According to PBEsol+DMFT, body-centered cubic molybdenum has a largest local d moment surviving at long times in the paramagnet of 0.047 μB, a largest instantaneous d-shell moment m_inst of 1.750 μB and a quasiparticle mass renormalization of 1.103.

According to PBEsol+DMFT, CoNi3Ge2 (No. 99) (on the lattice of PtNi3Ge2) has a largest local d moment surviving at long times in the paramagnet of 0.504 μB, a largest instantaneous d-shell moment m_inst of 1.489 μB and a quasiparticle mass renormalization of 1.692.

At the PBEsol+DMFT level, Co5Pd4Ni (No. 156) shows a largest local d moment surviving at long times in the paramagnet of 1.670 μB, a largest instantaneous d-shell moment m_inst of 1.926 μB and a quasiparticle mass renormalization of 3.268.

According to PBEsol+DMFT, lanthanum orthoferrite (No. 127) has a largest local d moment surviving at long times in the paramagnet of 4.613 μB and a largest instantaneous d-shell moment m_inst of 4.647 μB.

According to PBEsol+DMFT, FeRh2In (No. 123) (P4/mmm order with 67% unlike pairs) has a largest local d moment surviving at long times in the paramagnet of 2.934 μB and a largest instantaneous d-shell moment m_inst of 3.064 μB.

At the PBEsol+DMFT level, Mn3N (No. 182) shows a largest local d moment surviving at long times in the paramagnet of 3.134 μB and a largest instantaneous d-shell moment m_inst of 3.419 μB.

According to PBEsol+DMFT, Mn2Ir2Co2GaSi (No. 115) (+1.5% biaxial strain in the (001) plane) has a largest local d moment surviving at long times in the paramagnet of 3.605 μB and a largest instantaneous d-shell moment m_inst of 3.759 μB.

At the PBEsol+DMFT level, MnHg3Se4 (P-43m) (+1% biaxial strain in the (111) plane, other dimensions held) shows a largest local d moment surviving at long times in the paramagnet of 4.511 μB and a largest instantaneous d-shell moment m_inst of 4.554 μB.